Simulation summary

r²SCAN+rVV10 gives a SnSSe-on-SnSe₂ heterobilayer at a fractional upper-layer shift of 5/12 of the long unit-cell diagonal from the AbC CaB registry, SnSSe ordered S-Sn-Se bottom to top (strain-matched to a common lattice, stacking letters run upward with anion sites capitalized, AbC AbC falls at 1/3) (remark: not checked against measurements) an energy difference ΔE from the AbC AbC configuration of 12.27 meV per unit cell, an interlayer gap Δz between the interfacial atomic planes of 3.131 Å and an electrostatic potential jump from the vacuum below to the vacuum above of 228.4 mV.